DFT results

β-ZrF4(100), ligand transfer F* + GaCl3 → Cl* + GaFCl2, which hands Cl to a top Zr atom (originally bonded to 6 F), 1.54 nm² cell | rev-vdW-DF2//r²SCAN+rVV10 (remark: not checked against measurements) | reactant adsorption energy before reaction (negative means binding): -0.93 eV | energy of the separated products relative to the separated reactants: 0.62 eV | ΔE from separated reactants to adsorbed products, prior to desorption: -0.51 eV | E_des(product): 1.13 eV